Calculated properties

MFM capacitor at V = 0 (film: Pca21 HfO2 (111), both electrodes: Ru (0001)), 6 cation planes thick, hcp Ru strained to fit the film, abrupt single-domain model, polarization counted from cubic fluorite, with 1/2 O removed and 1/2 N added for each outermost cation at its top interface, polarized away from the top interface, planes counted from the interface that the polarization points away from; r2SCAN+rVV10 (remark: not checked against measurements); layer-projected DOS at the Fermi energy, cation layer 1: 0.083 per eV per cation; layer-projected DOS at the Fermi energy, cation layer 2: 0.0041 per eV per cation; layer-projected DOS at the Fermi energy, cation layer 3: 0.00025 per eV per cation; layer-projected DOS at the Fermi energy, cation layer 4: 0.00033 per eV per cation; layer-projected DOS at the Fermi energy, cation layer 5: 0.0058 per eV per cation; layer-projected DOS at the Fermi energy, cation layer 6: 0.13 per eV per cation
short-circuited Au/PbTiO3/Au heterostructure (tetragonal P4mm film, all layers (001)-oriented), 16 cation planes, bottom interface TiO2-terminated, top interface PbO-terminated, fcc Au electrodes taking the film's in-plane lattice constant, abrupt single-domain, final polarization toward the top from spontaneous switching of the opposite starting polarity, planes counted from the bottom; r2SCAN+rVV10 (remark: not checked against measurements; the electrode is strained by up to 5.7%); layer-projected DOS at the Fermi energy, cation layer 1: 0.018 per eV per cation; layer-projected DOS at the Fermi energy, cation layer 2: 0.0052 per eV per cation; layer-projected DOS at the Fermi energy, cation layer 3: 0.0014 per eV per cation; layer-projected DOS at the Fermi energy, cation layer 4: 0.00030 per eV per cation; layer-projected DOS at the Fermi energy, cation layer 5: 7.1e-05 per eV per cation; layer-projected DOS at the Fermi energy, cation layer 6: 2.7e-05 per eV per cation